DFT results

| crystal | system | functional | remark | impurity-induced excess boundary resistance (resistance × area) [fΩ m²] | specific resistance [fΩ m²] | average electron reflection coefficient [%] | ballistic Landauer conductance per unit area [×10¹⁵ S/m²] |
|---|---|---|---|---|---|---|---|
| O at the (11$\bar{2}$4)[1$\bar{1}$00] symmetric tilt grain boundary in hcp Ru | interstitial occupancy, solute areal density of 1.55×10¹⁴ cm⁻² | PBEsol + Landauer transport | the same calculation in r2SCAN missed its lab check on pure metals' clean boundaries; may not be converged | -0.079 | 0.662 | 53.8 | 0.8121 |